Simulation summary

[DD-r2SCANH with spin-orbit coupling] trigonal IrNaS2 [P-3m1, no. 164]: offset of the lowest direct gap above the band gap computed with DD-r²SCANH = 0.11 eV
[DD-r2SCANH with spin-orbit coupling] LuCd2InS4 [P-3m1]: offset of the lowest direct gap above the band gap computed with DD-r²SCANH = 0.16 eV